Calculated properties

amorphous InGaZnO4, O atom (bonded to 2 In and 1 Ga; to 3 In and 1 Ga without the defect; 3.82 Å from the defect) at interstitial H (charge -1; as a hydroxyl; nearest metals Ga at 2.2 Å, Ga at 2.5 Å, Ga at 2.7 Å, Zn at 2.8 Å and In at 3.0 Å)
functional: LAK on r2SCAN geometries
remark: such values missed their lab check; a learned potential made the glass; metals trap two of the electrons, and in HSE06 such forms are almost never as stable as charge +1; includes a lasting rearrangement of the glass
quadrupole coupling C_Q of ¹⁷O: 4.99 MHz